{"formula": "Ba3Pd2Au2Ge4", "sg": "Immm", "xc": "DFT (r2SCAN)", "colour CIELAB (L*)": 74, "colour CIELAB (a*)": 4, "colour CIELAB (b*)": 14, "colour CIELAB (C*)": 14}
{"formula": "LiCo5Al6", "sg": "Cmmm", "xc": "DFT (r2SCAN)", "states at the Fermi level per eV per atom of its element (Co 3d)": 0.51, "states at the Fermi level per eV per atom of its element (Al 3p)": 0.17}
{"formula": "Co2PdP", "sg": "Cmcm", "xc": "DFT (r2SCAN)", "width of hyperbolic range [eV]": 0.00, "mean interband ε2 from 800 to 2500 nm": 35}
{"formula": "CaY2Ag2Al7", "sg": "R-3m", "xc": "DFT (r2SCAN)", "electrons per atom (filled shells, Y 4d)": 2.2, "band centre from the Fermi level (filled shells, Y 4d) [eV]": -1.83, "electrons per atom (filled shells, Ag 4d)": 9.8, "band centre from the Fermi level (filled shells, Ag 4d) [eV]": -5.72, "electrons per atom (filled shells, Al 3p)": 2.4, "band centre from the Fermi level (filled shells, Al 3p) [eV]": -3.13}
{"formula": "Ba2PtZn6", "sg": "P-3m1", "xc": "DFT (r2SCAN)", "nearest neighbours (Pt–Zn) [Å]": 2.59, "nearest neighbours (Ba–Zn) [Å]": 3.31}
{"formula": "KH5", "sg": "Imm2", "xc": "DFT (r2SCAN)", "hole mass (along c) [m_e]": 0.86, "hole mass (along a) [m_e]": 1.1, "hole mass (along b) [m_e]": 3.8}
{"formula": "Ca4AsS2Cl", "sg": "I4/mmm", "xc": "DFT (r2SCAN)", "nearest neighbours (Ca–As) [Å]": 2.81, "nearest neighbours (Ca–Cl) [Å]": 2.89, "nearest neighbours (Ca–S) [Å]": 2.89}
{"formula": "Au2GaTe3", "sg": "Cc", "xc": "r2SCAN+rVV10", "volume [Å³/atom]": 29.5}